## NaGe28MoTe6Se24 in P1
r2SCAN meta-GGA results
remark: the magnetic order is undecided
net moment: 0.1 μB/atom

## N4 Na1 Sc1 Zr2 in R-3m, No. 166
r2SCAN meta-GGA results
net moment: 0.0 μB/atom

## magnesium antimonate in P-31m, No. 162
r2SCAN meta-GGA results
net moment: 0.0 μB/atom

## Hf5 N5 O2 in C2/m, No. 12
r2SCAN meta-GGA results
net moment: 0.0 μB/atom

## B5 Sc3 Si1 in Imma, No. 74
r2SCAN meta-GGA results
net moment: 0.0 μB/atom

## Al2 Ba2 Pd1 S12 Si3 in I4/mcm, No. 140
r2SCAN meta-GGA results
net moment: 0.0 μB/atom

## Ge2 Si1 Y3 in Cmcm, No. 63
r2SCAN meta-GGA results
net moment: 0.0 μB/atom

## AgCuZnGeO4 in I-4
r²SCAN+rVV10 results
net moment: 0.0 μB/atom

## La2 O5 Zn2 in Pnma, No. 62
r2SCAN meta-GGA results
net moment: 0.0 μB/atom

## Ga15PbSnSb15 in R3m
r²SCAN+rVV10 results
net moment: 0.0 μB/atom

## Co16 F16 O24 Sb1 Te7 in Pm, No. 6
r²SCAN+U results
net moment: 0.0 μB/atom

## Al1 Ga1 Re2 in P4mm, No. 99
r2SCAN meta-GGA results
net moment: 0.0 μB/atom

## Ca1 O4 Rb2 Zr1 in Pbcm, No. 57
r²SCAN+rVV10 results
net moment: 0.0 μB/atom

## Al2 Cu1 Rh1 in Fm-3m, No. 225
r²SCAN+rVV10 results
net moment: 0.0 μB/atom

## In14 La16 O48 Ru1 Sn1 in P1, No. 1
r²SCANh results
net moment: 0.0 μB/atom

## Ge2 Ho1 Li1 Te4 in Pbam, No. 55
r²SCAN+rVV10 results
remark: 4f moments left out
net moment: 0.0 μB/atom

## Al2 Ge2 Sc1 in P-3m1, No. 164
r2SCAN meta-GGA results
net moment: 0.0 μB/atom

## Al6 Cu7 In1 O14 in R-3, No. 148
r2SCAN meta-GGA results
net moment: 0.0 μB/atom

## O4 Pd1 Ta1 in Cmmm, No. 65
r2SCAN meta-GGA results
net moment: 0.0 μB/atom

## La1 O4 Sr1 in Cm, No. 8
r2SCAN meta-GGA results
remark: the magnetic order is undecided
net moment: 0.2 μB/atom

## TiW2N4 in Pnnm
r2SCAN meta-GGA results
net moment: 0.0 μB/atom

## Si2 Th3 in P4/mbm, No. 127
r2SCAN meta-GGA results
net moment: 0.0 μB/atom

## Bi1 Nb2 S4 Sn1 in P-3m1, No. 164
r²SCAN+rVV10 results
net moment: 0.0 μB/atom

## Ni2 Pt1 Te2 in P2_1/m, No. 11
r2SCAN meta-GGA results
net moment: 0.0 μB/atom

## F2 N4 Y4 Zr1 in P-3m1, No. 164
r²SCAN+rVV10 results
net moment: 0.0 μB/atom

## MgBeSe2 in Pna21
r²SCAN+rVV10 results
net moment: 0.0 μB/atom

## Li3In3Ga2Nb4O8 in P3
r2SCAN meta-GGA results
net moment: 0.0 μB/atom

## Pt2Mo-type VNi2 in Immm, No. 71
r2SCAN meta-GGA results
net moment: 0.0 μB/atom

## As7 Cs7 Ge1 S15 in P1, No. 1
r²SCAN+rVV10 results
net moment: 0.0 μB/atom

## As4 La1 Rh6 in P-6m2, No. 187
r2SCAN meta-GGA results
net moment: 0.0 μB/atom

## Al1 N2 Zr4 in Cmcm, No. 63
r2SCAN meta-GGA results
net moment: 0.0 μB/atom

## dicesium disulfide in Immm, No. 71
r2SCAN meta-GGA results
net moment: 0.0 μB/atom